crystal & symmetry & expt. & method & HSE06-calculated refractive-index anisotropy Δn & refractive index n (HSE06) \\
\hline
Be2Si2As3P & C2 & - & HSE06, on the structure from r2SCAN+rVV10, of the electrons alone, at long wavelengths & 0.029 & 3.018 \\
tetragonal Cu$_4$HfTe$_4$ & I-42m & - & HSE06, on the structure from r2SCAN+rVV10, of the electrons alone, at long wavelengths & 0.020 & 2.923 \\
karrooite (MgTi$_2$O$_5$) & - & refractive index 2.23 (at 589 nm, greatest principal value) & HSE06, on the structure from r2SCAN+rVV10, of the electrons alone, at long wavelengths & 0.108 & 2.073 \\
tetragonal ordered In$_{0.5}$Al$_{0.5}$Sb & P-4m2 & - & HSE06, on the structure from r2SCAN+rVV10, of the electrons alone, at long wavelengths & 0.003 & 3.382 \\
orthorhombic CdSiAsP & I2$_1$2$_1$2$_1$ & - & HSE06, on the structure from r2SCAN+rVV10, of the electrons alone, at long wavelengths & 0.041 & 3.115 \\
orthorhombic SrGe$_2$O$_3$ & Cmcm & - & HSE06, on the structure from r2SCAN+rVV10, of the electrons alone, at long wavelengths & 0.046 & 2.033 \\
trigonal K$_4$Hf$_5$O$_{12}$ & P-3m1 & - & HSE06, on the structure from r2SCAN, of the electrons alone, at long wavelengths & 0.013 & 1.868 \\
monoclinic MgB$_2$O$_4$ & C2/c & MgB2O4 (phase not stated): refractive index 1.66 (at 589 nm, greatest principal value) & HSE06, on the structure from r2SCAN+rVV10, of the electrons alone, at long wavelengths & 0.037 & 1.682 \\
orthorhombic GeSe & - & refractive index 4.25 (at 589 nm) & HSE06, on the structure from r2SCAN+D4, of the electrons alone, at long wavelengths & 0.203 & 3.429 \\
tetragonal Sr$_4$BiAsO & I4mm & - & HSE06, on the structure from r2SCAN, of the electrons alone, at long wavelengths & 0.082 & 2.693 \\